Simulation summary

- rhombohedral ordered CdS0.5Se0.5 [R-3m]: MACE-MPA-0 (machine-learned potential) (remark: without LO-TO splitting) maximum zone-center phonon frequency (no LO-TO splitting) 202 cm-1
- InBSb2 [R3m], at 1.5 GPa: r²SCAN+D4 average DOS within approximately ±0.2 eV of the Fermi level 0.168 states/eV per atom
- BiSbSe3 [R3m]: MACE-MPA-0+D3(BJ) (machine-learned potential) volume per atom 27.3 Å^3/atom
- orthorhombic WVC2 [Pmm2], [001], [100] shear strain component = +2.4%: SCAN average DOS within approximately ±0.2 eV of the Fermi level 0.731 states/eV per atom, Fermi velocity averaged over the Fermi surface 2.941 10⁵ m/s
- InNaO [P4/mmm], +1% biaxial strain in the (001) plane: PET-OMat-S (machine-learned potential) volume per atom 17.7 Å^3/atom
- orthorhombic W2GeSiO8 [Cmm2]: PET-MAD-S 1.6 (machine-learned potential) volume per atom 9.8 Å^3/atom
- GeSn2C2 [R3m]: PBEsol ΔHf 0.57 eV/atom
- PbNi2O3 [Cmmm], at 2 GPa: PBEsol (remark: doubtful) volume per atom 13.0 Å^3/atom